Relaxed structures from a DFT study of F at the Σ9 (221)[1-10] symmetric tilt grain boundary in fcc Ir

They can include metastable forms and reference structures, such as a clean host or a free molecule. Learned potentials proposed many of the starting structures, and made any amorphous part.

A bicrystal and its third vector (FIr151), relaxed in r2SCAN:
152
Lattice="5.4376 8.1564 0.0091 -5.4376 8.1564 0.009 0.0002 0.0276 24.9273" pbc="T T T"
Ir -3.398 6.173 0.538
Ir -0.681 6.173 0.538
Ir 2.038 6.175 0.544
Ir -0.679 14.331 0.544
Ir -4.758 8.355 1.178
Ir -2.04 8.356 1.178
Ir 0.678 8.355 1.169
Ir 3.398 8.355 1.166
Ir -0.681 2.536 1.708
Ir -3.398 10.693 1.728
Ir -0.681 10.693 1.719
Ir 2.039 10.692 1.717
Ir -2.04 4.753 2.391
Ir 0.681 4.757 2.404
Ir -2.04 12.91 2.401
Ir 0.677 12.914 2.404
Ir -3.398 7.019 3.05
Ir -0.682 7.019 3.05
Ir 2.039 7.02 3.055
Ir -0.681 15.176 3.055
Ir 0.679 1.143 3.671
Ir -2.04 9.297 3.697
Ir 0.679 9.299 3.671
Ir 3.398 9.297 3.673
Ir -0.679 3.398 4.295
Ir 2.036 3.398 4.306
Ir -0.678 11.554 4.307
Ir 2.037 11.554 4.304
Ir -2.04 5.66 4.964
Ir 0.681 5.664 4.97
Ir 3.398 5.662 4.967
Ir 0.677 13.82 4.97
Ir -3.408 7.944 5.602
Ir -0.671 7.944 5.602
Ir 2.039 7.956 5.596
Ir 4.757 7.956 5.587
Ir 0.684 2.043 6.238
Ir -2.04 10.193 6.238
Ir 0.674 10.2 6.238
Ir 3.398 10.2 6.235
Ir -0.676 4.285 6.864
Ir 2.049 4.281 6.885
Ir -0.691 12.438 6.886
Ir 2.034 12.441 6.873
Ir -2.04 6.58 7.489
Ir 0.686 6.569 7.497
Ir 3.398 6.567 7.495
Ir 0.672 14.726 7.497
Ir -3.405 8.843 8.183
Ir -0.675 8.843 8.174
Ir 2.04 8.844 8.162
Ir 4.756 8.845 8.162
Ir 0.701 2.948 8.817
Ir -2.04 11.095 8.849
Ir 0.657 11.105 8.817
Ir 3.398 11.097 8.793
Ir -3.399 5.227 9.396
Ir -0.681 5.227 9.396
Ir 2.05 5.21 9.433
Ir -0.692 13.366 9.434
Ir -2.04 7.491 10.043
Ir -4.765 7.48 10.059
Ir 0.685 7.479 10.068
Ir 3.398 7.464 10.053
Ir -0.676 1.544 10.741
Ir -3.415 9.689 10.762
Ir -0.663 9.687 10.752
Ir 2.034 9.701 10.751
Ir -2.041 3.905 11.285
Ir 0.65 3.904 11.287
Ir 0.707 12.06 11.287
Ir -3.39 6.083 11.904
Ir -0.689 6.083 11.904
Ir 2.084 6.06 11.917
Ir -0.726 14.218 11.918
F -2.035 11.96 12.034
Ir 0.689 2.04 13.001
Ir -2.038 10.186 12.965
Ir 0.672 10.196 13.001
Ir 3.399 10.182 13.004
Ir -3.393 8.016 13.584
Ir -0.682 8.016 13.584
Ir 2.035 8.006 13.604
Ir 4.765 8.006 13.596
Ir -2.039 5.675 14.167
Ir 0.686 5.673 14.163
Ir 3.399 5.701 14.2
Ir 0.673 13.829 14.163
Ir -0.678 3.456 14.843
Ir 2.039 3.455 14.866
Ir -0.678 11.611 14.866
Ir 2.039 11.612 14.852
Ir 0.689 1.192 15.507
Ir -2.038 9.347 15.505
Ir 0.672 9.348 15.507
Ir 3.399 9.33 15.485
Ir -3.398 7.067 16.107
Ir -0.679 7.067 16.107
Ir 2.034 7.071 16.127
Ir -0.673 15.227 16.128
Ir -2.038 4.813 16.747
Ir 0.679 4.812 16.756
Ir -2.038 12.967 16.762
Ir 0.682 12.968 16.756
Ir -0.682 2.54 17.409
Ir -3.4 10.7 17.435
Ir -0.677 10.7 17.426
Ir 2.043 10.696 17.418
Ir -2.038 8.413 18.044
Ir -4.757 8.413 18.062
Ir 0.68 8.413 18.053
Ir 3.399 8.412 18.053
Ir -3.398 6.169 18.676
Ir -0.679 6.169 18.676
Ir 2.039 6.17 18.689
Ir -0.678 14.326 18.689
Ir -2.038 3.924 19.311
Ir 0.681 3.925 19.324
Ir -2.038 12.081 19.327
Ir 0.68 12.081 19.323
Ir -0.68 1.636 19.942
Ir -3.397 9.792 19.963
Ir -0.68 9.792 19.954
Ir 2.041 9.792 19.951
Ir -4.756 7.526 20.611
Ir -2.038 7.526 20.61
Ir 0.68 7.526 20.62
Ir 3.399 7.524 20.611
Ir -3.397 5.269 21.242
Ir -0.68 5.269 21.242
Ir 2.039 5.268 21.252
Ir -0.678 13.424 21.252
Ir 0.681 2.992 21.869
Ir -2.038 11.147 21.873
Ir 0.68 11.148 21.869
Ir 3.399 11.148 21.868
Ir -3.398 8.883 22.532
Ir -0.679 8.883 22.523
Ir 2.04 8.885 22.522
Ir 4.759 8.885 22.522
Ir -2.039 6.662 23.197
Ir 0.681 6.661 23.206
Ir 3.399 6.661 23.193
Ir 0.68 14.818 23.206
Ir -0.68 4.329 23.751
Ir 2.04 4.328 23.76
Ir -0.679 12.485 23.76
Ir 2.04 12.485 23.76
Ir 0.68 2.145 24.379
Ir -2.039 10.301 24.383
Ir 0.681 10.301 24.379
Ir 3.399 10.303 24.377
